First-principles data

Within DFT-PBEsol, InScO3 (#12) is found to have a theoretical band gap of 2.9 eV. ordered W0.5Mo0.5O3 (#11) ((001) plane strained biaxially by +1.5%) was studied in DFT-r2SCAN, where its theoretical band gap equals 1.7 eV. Within PBE+rVV10L, hcp Sn (#194) is found to have a theoretical band gap of 0.0 eV. Measurements on Sn (α, Fd-3m) find a band gap of 0.0 eV (0 K). Within GFN1-xTB (tight binding), ordered In0.5Al0.5P (#115) (ε_[001] = -1%, uniaxial) is found to have a lowest optical phonon at the zone centre (negative if imaginary) of 66.77 cm⁻¹. Within PBE+rVV10L, WTaSe2Te2 (#156) is found to have a volume of 24 Å³/atom. Sr2ZrRuO6 (#87) (ε_[100] = +0.5%, uniaxial) was studied in DFT (LDA), where its magnetic moment equals 0.2 μB/atom. Within DFT-PBEsol, ordered SrHf0.5Ti0.5O3 (#123) (+2.4% strain along the [001] axis, no transverse cell relaxation) is found to have a mean distance to the nearest neighbour of 2.151 Å, a shortest distance from O to its first shell of neighbours of 1.940 Å and a longest distance from O to its first shell of neighbours of 2.058 Å. InBi (#129) (+2.4% strain along the [001] axis, no transverse cell relaxation) was studied in PBEsol+SOC, where its density of states within about 0.2 eV of the Fermi level equals 0.188 states/eV per atom. Within DFT-PBEsol, ordered AlP0.75As0.25 (#115) is found to have a hole mass (harmonic mean over directions) of 0.324 m_e. Within LAK, cubic CsPbBr3 (+3% strain along the [110] axis, no transverse cell relaxation) (remark: doubtful: the result may have an error that comes from the set-up or the analysis) is found to have an electron effective mass of 0.28 m_e. Mg6SSe5 (#146) was studied in DFT-r2SCAN, where its electron effective mass equals 0.23 m_e. SnGe2S3 (#71) was studied in DFT-PBE, where its volume equals 22 Å³/atom.